DFT results

We ran HSE06 ΔSCF on r²SCAN geometries on an O atom (neighbours Ga at 1.84 Å (which has 4 O), Ga at 1.87 Å (4 O), Zn at 1.97 Å (4 O)) in melt-quenched amorphous InGaZnO4 (quench rate 3 K/ps) (pristine, quenched model 4) (remark: not checked against measurements; a learned potential made the glass) and found that its O 1s binding energy relative to the average for oxygen in the defect-free film is 0.59 eV.

When an O atom (bonded to 1 H at 0.97 Å and 2 Hf at 2.06 to 2.17 Å; bonded to the added H; 0.5 Å into the monoclinic HfO2 from the interface) at an O vacancy with added 2 H (charge +4; 0.9 Å into the amorphous SiO2 from the interface) in a stack of monoclinic HfO2(001)/amorphous SiO2 stack is calculated with PBEsol ΔSCF on HSE06 geometries (remark: atoms' shifts narrowly missed their lab check; one small model of the interface; includes a wider rearrangement of the stack; atoms move off their sites; the passivant doesn't stay bonded at the defect; the defect has rebonded away from its first site), the O 1s core-level shift (CLS) referenced to the mean binding energy within the m-HfO2 in the absence of the defect is 2.64 eV, the initial-state contribution to the O 1s core-level shift relative to the average line inside defect-free monoclinic HfO2 is 1.71 eV and the final-state component of the O 1s CLS vs. the mean line in the interior of pristine m-HfO2 is 0.93 eV.

When an O atom (neighbours Ga at 1.85 Å (which has 4 O), Ga at 1.85 Å (4 O), Zn at 1.89 Å (3 O); 2.84 Å from the defect) at an O vacancy (charge 0; the missing O was bonded to 2 Ga and 1 Zn; nearest metals Ga at 1.5 Å, Ga at 1.8 Å, Zn at 2.7 Å, Ga at 3.4 Å and Zn at 3.5 Å) in amorphous phase of In-Ga-Zn-O with 1:3:2 cation stoichiometry is calculated with LAK ΔSCF on r²SCAN geometries (remark: not checked against measurements; a learned potential made the glass), the O 1s binding energy relative to the average for oxygen in the defect-free film is 0.78 eV.

When As_Si-V_Si in α-quartz silicon(IV) oxide (charge -3, atom: O with 1 As at 1.61 Å, 1.6 Å from the defect) is calculated with HSE06 ΔSCF on r²SCAN geometries (remark: such values missed their lab check; an unsure alignment), the O 1s core-level binding energy shift from the defect-free crystal is -3.67 eV.

We ran LAK ΔSCF on r²SCAN geometries on an O atom (neighbours Ga at 1.85 Å (which has 4 O), Ga at 1.87 Å (4 O), Ga at 1.91 Å (4 O); 2.35 Å from the defect) at an O vacancy (charge +2; the missing O was bonded to 4 Ga; nearest metals Ga at 2.1 Å, Ga at 2.1 Å, Ga at 2.1 Å, Ga at 2.2 Å and Ga at 3.3 Å) in a-In-Ga-O (cation ratio In:Ga = 1:2) (remark: not checked against measurements; a learned potential made the glass; without the cell's charged background, about 0.2 eV higher per unit of positive charge) and found that its O 1s binding energy relative to the average for oxygen in the defect-free film is 1.14 eV.

When an O atom (neighbours Ga at 1.84 Å (which has 4 O), Ga at 1.86 Å (4 O), Zn at 1.90 Å (4 O); 2.65 Å from the defect) at an O vacancy holding one H (charge +1; as H on metal; the missing O was bonded to 3 Ga; nearest metals Ga at 1.7 Å, Ga at 2.7 Å, Zn at 3.2 Å, Ga at 3.3 Å and Zn at 3.5 Å) in amorphous phase of In-Ga-Zn-O with 1:2:1 cation stoichiometry is calculated with r²SCAN ΔSCF (remark: not checked against measurements; a learned potential made the glass; without the cell's charged background, about 0.2 eV higher per unit of positive charge), the O 1s binding energy relative to the average for oxygen in the defect-free film is 0.55 eV.